{"formula": "amorphous InGaZnO_x (In/Ga/Zn molar ratio 3/2/1)", "case": "O atom (bonded to 3 In and 1 Ga; 3.71 Å from the defect) at an O vacancy holding one H (charge -1; as H on metal; the missing O was bonded to 1 In, 2 Ga and 1 Zn; nearest metals Ga at 1.8 Å, In at 1.9 Å, Ga at 2.3 Å, Zn at 2.3 Å and Ga at 3.5 Å)", "xc": "r²SCAN", "remark": "such values missed their lab check; a learned potential made the glass; metals trap two of the electrons, and in HSE06 such forms are almost never as stable as charge +1; the sign means little, as η is near 1", "¹⁷O quadrupolar coupling constant C_Q [MHz]": 1.47, "EFG tensor asymmetry": 1}
{"formula": "a-Ga-Zn-O (cation ratio Ga:Zn = 1:2)", "case": "O atom (bonded to 1 Ga and 3 Zn at 1.83 to 2.47 Å), quenched sample no. 4, free of defects", "xc": "r2SCAN with semicore states", "remark": "such values missed their lab check; a learned potential made the glass", "¹⁷O quadrupolar coupling constant C_Q [MHz]": 4.48}
{"formula": "amorphous InGaZnO_x (In/Ga/Zn molar ratio 2/1/1)", "case": "O atom (bonded to 2 In and 1 Ga; 1.87 Å from the defect) at interstitial H (charge +1; as a hydroxyl; nearest metals Ga at 2.3 Å, In at 2.6 Å, In at 2.8 Å, Ga at 3.1 Å and In at 3.2 Å)", "xc": "HSE06 on r2SCAN geometries", "remark": "such values missed their lab check; a learned potential made the glass; includes a lasting rearrangement of the glass", "¹⁷O quadrupolar coupling constant C_Q [MHz]": 3.64}
{"formula": "a-Ga-Zn-O (cation ratio Ga:Zn = 1:1)", "case": "O atom (bonded to 1 Ga and 2 Zn; 3.72 Å from the defect) at interstitial H (charge -1; as H on metal; nearest metals Ga at 1.5 Å, Zn at 2.1 Å, Ga at 2.7 Å, Zn at 2.9 Å and Ga at 3.1 Å)", "xc": "HSE06 on r2SCAN geometries", "remark": "such values missed their lab check; a learned potential made the glass; usually not the lowest form at this charge", "¹⁷O quadrupolar coupling constant C_Q [MHz]": 5.23}
{"formula": "a-In-Zn-O (cation ratio In:Zn = 1:1)", "case": "O atom (bonded to 1 In and 3 Zn; 3.61 Å from the defect) at interstitial H (charge -1; as a hydroxyl; nearest metals Zn at 2.5 Å, Zn at 2.6 Å, Zn at 2.7 Å, In at 2.9 Å and Zn at 3.2 Å)", "xc": "LAK on r2SCAN geometries", "remark": "such values missed their lab check; a learned potential made the glass; it may ionize in a larger cell; metals trap two of the electrons, and in HSE06 such forms are almost never as stable as charge +1", "¹⁷O quadrupolar coupling constant C_Q [MHz]": 3.16}
{"formula": "amorphous In2O3", "case": "O atom (bonded to 4 In; 3.23 Å from the defect) at interstitial H (charge +1; as a hydroxyl; nearest metals In at 2.5 Å, In at 2.6 Å, In at 2.7 Å, In at 2.8 Å and In at 3.0 Å)", "xc": "r²SCAN", "remark": "such values missed their lab check; a learned potential made the glass", "¹⁷O quadrupolar coupling constant C_Q [MHz]": -3.21, "EFG tensor asymmetry": 0.66}
{"formula": "amorphous In-Zn oxide (In:Zn = 5:1)", "case": "O atom (bonded to 3 In and 1 Zn; 3.03 Å from the defect) at an O vacancy holding one H (charge +1; as H on metal; the missing O was bonded to 3 In; nearest metals In at 1.9 Å, In at 2.0 Å, In at 2.1 Å, In at 3.6 Å and In at 3.7 Å)", "xc": "r²SCAN", "remark": "such values missed their lab check; a learned potential made the glass", "¹⁷O quadrupolar coupling constant C_Q [MHz]": 1.30, "EFG tensor asymmetry": 0.26}
{"formula": "a-In-Zn-O (cation ratio In:Zn = 2:1)", "case": "O atom (bonded to 3 In and 1 Zn; 3.96 Å from the defect) at two interstitial H from a split H2 (charge 0; as one H on metal and a hydroxyl; the metals nearest to either H are Zn at 1.6 Å, Zn at 2.4 Å, In at 2.5 Å, Zn at 2.6 Å and In at 2.7 Å)", "xc": "HSE06 on r2SCAN geometries", "remark": "such values missed their lab check; a learned potential made the glass", "¹⁷O quadrupolar coupling constant C_Q [MHz]": -2.29}
{"formula": "amorphous In-Ga oxide (In:Ga = 3:1)", "case": "O atom (bonded to 3 In; 3.61 Å from the defect) at an O vacancy (charge 0; the missing O was bonded to 3 In and 1 Ga; nearest metals In at 1.8 Å, In at 2.0 Å, Ga at 2.1 Å, In at 2.7 Å and Ga at 3.7 Å)", "xc": "LAK on r2SCAN geometries", "remark": "such values missed their lab check; a learned potential made the glass; it may ionize in a larger cell; the sign means little, as η is near 1", "¹⁷O quadrupolar coupling constant C_Q [MHz]": -2.59}
{"formula": "amorphous InGaZnO_x (In/Ga/Zn molar ratio 10/1/1)", "case": "O atom (bonded to 3 In at 2.08 to 2.24 Å), quenched sample no. 5, free of defects", "xc": "r2SCAN with semicore states", "remark": "such values missed their lab check; a learned potential made the glass", "¹⁷O quadrupolar coupling constant C_Q [MHz]": 6.00}
{"formula": "a-Ga-Zn-O (cation ratio Ga:Zn = 5:1)", "case": "O atom (bonded to 3 Ga; 3.09 Å from the defect) at interstitial H (charge +1; as a hydroxyl; nearest metals Ga at 2.3 Å, Ga at 2.4 Å, Ga at 2.7 Å, Ga at 2.9 Å and Ga at 3.0 Å)", "xc": "r²SCAN", "remark": "such values missed their lab check; a learned potential made the glass", "¹⁷O quadrupolar coupling constant C_Q [MHz]": 6.15, "EFG tensor asymmetry": 0.33}
{"formula": "a-Ga-Zn-O (cation ratio Ga:Zn = 2:1)", "case": "O atom (bonded to 2 Ga and 2 Zn; 2.20 Å from the defect) at an O vacancy with one H 3.4 Å away (charge +1; as H on metal; the missing O was bonded to 2 Ga and 1 Zn; the metals nearest to the vacant site are Ga at 1.7 Å, Ga at 2.0 Å, Zn at 2.1 Å, Ga at 3.3 Å and Zn at 3.4 Å)", "xc": "r²SCAN", "remark": "such values missed their lab check; a learned potential made the glass", "¹⁷O quadrupolar coupling constant C_Q [MHz]": 2.59, "EFG tensor asymmetry": 0.39}
{"formula": "amorphous InGaZnO_x (In/Ga/Zn molar ratio 1/4/1)", "case": "O atom (neighbours Ga at 1.88 Å (which has 4 O), Ga at 1.92 Å (4 O), Ga at 1.95 Å (5 O); 2.45 Å from the defect) at an O vacancy holding one H (charge -1; as H on metal; the missing O was bonded to 2 Ga and 1 Zn; nearest metals Ga at 1.3 Å, Ga at 1.7 Å, Zn at 2.1 Å, Ga at 3.0 Å and Ga at 3.5 Å)", "xc": "LAK on r2SCAN geometries", "remark": "such values missed their lab check; a learned potential made the glass; metals trap two of the electrons, and in HSE06 such forms are almost never as stable as charge +1", "¹⁷O quadrupolar coupling constant C_Q [MHz]": 5.57, "EFG tensor asymmetry": 0.36}
{"formula": "amorphous InGaZnO_x (In/Ga/Zn molar ratio 2/3/1)", "case": "O atom (bonded to 1 In and 2 Ga; 3.45 Å from the defect) at an O vacancy (charge 0; the missing O was bonded to 3 In; nearest metals In at 1.4 Å, In at 2.1 Å, In at 2.2 Å, Ga at 3.1 Å and Zn at 3.3 Å)", "xc": "HSE06 on r2SCAN geometries", "remark": "such values missed their lab check; a learned potential made the glass", "¹⁷O quadrupolar coupling constant C_Q [MHz]": 4.30}
{"formula": "amorphous InGaZnO_x (In/Ga/Zn molar ratio 1/3/2)", "case": "O atom (neighbours Ga at 1.80 Å (which has 4 O), Ga at 1.86 Å (4 O), Zn at 2.05 Å (5 O); 3.01 Å from the defect) at an O vacancy (charge 0; the missing O was bonded to 1 In and 2 Ga; nearest metals Ga at 1.8 Å, In at 1.8 Å, Ga at 2.8 Å, Ga at 3.3 Å and Zn at 3.3 Å)", "xc": "r²SCAN", "remark": "such values missed their lab check; a learned potential made the glass", "¹⁷O quadrupolar coupling constant C_Q [MHz]": -4.34, "EFG tensor asymmetry": 0.78}
{"formula": "a-In-Ga-O (cation ratio In:Ga = 1:5)", "case": "O atom (bonded to 1 In and 2 Ga at 1.84 to 2.40 Å), quenched sample no. 4, free of defects", "xc": "r2SCAN with semicore states", "remark": "such values missed their lab check; a learned potential made the glass", "¹⁷O quadrupolar coupling constant C_Q [MHz]": 5.09}